Simulation summary

Within transition-state theory on r2SCAN+rVV10 (no better than guessing on published processes), the initial uptake of bis(tert-butylimido)bis(dimethylamido)molybdenum after the inhibitor butylphosphonic acid (100 Pa; a full layer wherever it stays) on bare Mo(110) vs. a-SiO₂ (4.1 OH/nm²) (10 Pa precursor partial pressure) (remark: this method missed its lab check on sticking probabilities; first steps on ideal surfaces, not a film's selectivity; one patch of a glass that a learned potential made; the slab has a lower form; this approach missed its lab check on selectivity; uptake on Mo(110) is rough; uptake on SiO2 is rough) is found to have a log10 of the uptake rate ratio of Mo(110) to SiO₂ at 150 °C of -61.0, a log10 of the uptake rate ratio of Mo(110) to SiO₂ at 250 °C of -49.4 and a log10 of the uptake rate ratio of Mo(110) to SiO₂ at 350 °C of -41.4.